According to PBEsol, Nb4C3Si (space group P63/mmc) (-3% uniaxial strain along [0001]) has an atomic volume of 12.2 Å^3/atom.
According to PET-OMat-S+D3(BJ) (machine-learned potential), Cd2SeTe (space group R3m, #160) (-1.2% biaxial strain in the (0001) plane) has an atomic volume of 31.2 Å^3/atom.
According to CHGNet 0.3.0 (machine-learned potential), LiNiO2 (space group P4/mmm) has an atomic volume of 8.4 Å^3/atom.
At the PBEsol level, InAlO3 (space group R3c, #161) (-1% biaxial strain in the (0001) plane) shows an atomic volume of 10.1 Å^3/atom.